| crystal | symmetry | method | remark | result |
|---|---|---|---|---|
| orthorhombic ZnBaOTe | Cmcm | r2SCAN+rVV10 | no self-trapped carrier was found | EST (hole) 0.00 eV |
| MgAlAsTe | R3m | r2SCAN+rVV10 | no self-trapped carrier was found | EST (hole) 0.00 eV |
| tetragonal Ga2MgGeN4 | I-42m | r²SCAN | no self-trapped carrier was found | EST (hole) 0.00 eV |
| rhombohedral HfMgO3 | R-3 | r²SCAN | - | EST (hole) 0.81 eV; depth of the hole polaron level 2.12 eV; O-centered hole polaron level depth 2.12 eV |
| rhombohedral GaZnPS | R3m | r2SCAN+rVV10 | no self-trapped carrier was found | EST (hole) 0.00 eV |
| CuBe2GaS4 | I-4 | r²SCAN | no self-trapped carrier was found | EST (hole) 0.00 eV |
| wurtzite AlN | - | r2SCAN+rVV10 | no self-trapped carrier was found | EST (hole) 0.00 eV |
| tetragonal SnGa4Sb2Te | I-42m | r²SCAN | no self-trapped carrier was found | EST (hole) 0.00 eV |
| orthorhombic Mg2TeO5 | Cmcm | r²SCAN | - | EST (hole) 0.726 eV; depth of the hole polaron level 2.22 eV |
| matlockite-type SrClF | P4/nmm | r²SCAN | - | EST (hole) 1.188 eV; depth of the hole polaron level 2.98 eV |
| orthorhombic GaLuO3 | - | r²SCAN | - | EST (hole) 0.65 eV; depth of the hole polaron level 1.84 eV |
| AgCuAl2S4 | I-4 | r²SCAN | no self-trapped carrier was found | EST (hole) 0.00 eV |
| tetragonal Ca4As2S | I-42d | r2SCAN+rVV10 | no self-trapped carrier was found | EST (hole) 0.00 eV |
| BiGeTe3 | P-31m | r2SCAN+rVV10 | no self-trapped carrier was found | EST (hole) 0.00 eV |
| rhombohedral PtMgO3 | R-3 | r²SCAN | - | EST (hole) 0.08 eV; depth of the hole polaron level 0.57 eV |
| rhombohedral Mg2TeSe | R3m | r2SCAN+rVV10 | no self-trapped carrier was found | EST (hole) 0.00 eV |
| monoclinic Sn2BF7 | P21/c | r2SCAN+rVV10 | - | EST (hole) 1.58 eV; depth of the hole polaron level 3.46 eV |
| Mg2V2O7 | C2/c | r2SCAN+rVV10 | - | EST (hole) 0.59 eV; depth of the hole polaron level 1.53 eV |
| ThNF | R-3m | r2SCAN+rVV10 | no self-trapped carrier was found | EST (hole) 0.00 eV |
| Ga2SiTe | I-42d | r2SCAN+rVV10 | no self-trapped carrier was found | EST (hole) 0.00 eV |
| Ti(CO3)2 | Pa-3 | r²SCAN | - | EST (hole) 0.58 eV; depth of the hole polaron level 1.67 eV; O-centered hole polaron level depth 1.67 eV |
| ZrSnO4 | P2/c | r²SCAN | - | EST (hole) 0.731 eV; depth of the hole polaron level 1.93 eV |